Calculated properties

At the transition-state theory on rev-vdW-DF2//r2SCAN+rVV10 level, the reaction Ru(tmm)(CO)3 → C7H5O3Ru* + H* (by C-H scission; Ru(tmm)(CO)3 = tricarbonyl(trimethylenemethane)ruthenium) at a full inhibitor layer of pivalic acid (bound by tBuCOOH → C5H9O2* + ½ H2; 3.8 per nm²) on bare (0001) face of ruthenium (in-plane cell area 1.57 nm², pressure of the gas 10 Pa) (remark: not checked against measurements; from a constrained structure, not a true saddle; the inhibitors move aside, over an unknown barrier; the top may be a constrained point on the way into the layer; with estimated vibrations) shows a Arrhenius activation energy of the reaction from the adsorbed state (250 °C) of 1.94 eV, a log10 of the rate constant of the reaction from the adsorbed state in s⁻¹ (250 °C) of -6.6, a log10 of the reverse rate constant in s⁻¹ (250 °C) of 0.4 and a log10 of the reaction probability per collision (250 °C) of -20.5. According to transition-state theory on HSE06-D3(BJ)//r2SCAN+rVV10, the reaction Cl* + SiMe3(NMe2) → NMe2* + SiMe3Cl (SiMe3(NMe2) = (dimethylamino)trimethylsilane) on β-Si3N4(0001) terminated with 6.0 Cl/nm² and 6.0 NH/nm² (in-plane cell area 1.50 nm², pressure of the gas 10 Pa) (remark: r2SCAN+rVV10 missed its lab check on sticking probabilities; the saddle covers only part of the step) has a Arrhenius activation energy of the reaction from the adsorbed state (250 °C) of 3.86 eV, a log10 of the rate constant of the reaction from the adsorbed state in s⁻¹ (250 °C) of -29.3, a log10 of the reverse rate constant in s⁻¹ (250 °C) of -29.1 and a log10 of the reaction probability per collision (250 °C) of -42.0. According to transition-state theory on HSE06-D3(BJ)//r2SCAN+rVV10, the reaction O-H* + Ru(cymene)(chd) → O-Ru(cymene)(chd·H)* (Ru(cymene)(chd) = (1,3-cyclohexadiene)(p-cymene)ruthenium) at a full inhibitor layer of bis(dimethylamino)dimethylsilane (bound by SiMe2(NMe2)2 + H* → SiC4H12N* + C2H7N; 2.1 per nm²) on amorphous SiO2 with 4.1 OH per nm² (1.45 nm² cell, gas at 10 Pa) (remark: not checked against measurements; an unconfirmed saddle; one patch of a glass that a learned potential made; the slab has a lower form; with estimated vibrations) has a Arrhenius activation energy of the reaction from the adsorbed state (250 °C) of 1.86 eV, a log10 of the rate constant of the reaction from the adsorbed state in s⁻¹ (250 °C) of -6.0, a log10 of the reverse rate constant in s⁻¹ (250 °C) of 11.6 and a log10 of the forward rate per site in s⁻¹, ignoring the reverse reaction (250 °C) of -13.7. According to transition-state theory on rev-vdW-DF2//r2SCAN+rVV10, the reaction HfCp(NMe2)3 → C11H22HfN3* + H* (by C-H scission; HfCp(NMe2)3 = (cyclopentadienyl)tris(dimethylamido)hafnium) at a full inhibitor layer of isopropanol (bound by iPrOH → C3H7O* + ½ H2; 4.0 per nm²), less one molecule per cell, on bare (110) face of tungsten (in-plane cell area 1.48 nm², pressure of the gas 10 Pa) (remark: not checked against measurements; an unconfirmed saddle; with estimated vibrations) has a Arrhenius activation energy of the reaction from the adsorbed state (250 °C) of 0.93 eV, a log10 of the rate constant of the reaction from the adsorbed state in s⁻¹ (250 °C) of -0.8 and a log10 of the reaction probability per collision (250 °C) of -14.9.